Calculated properties

formula & symmetry & functional & bulk modulus [GPa] \\
\hline
Y3DyS6 & P2_1/m & r2SCAN+rVV10 & 79 \\
RbH3N4O12 & R3 & r2SCAN+rVV10 & 9 \\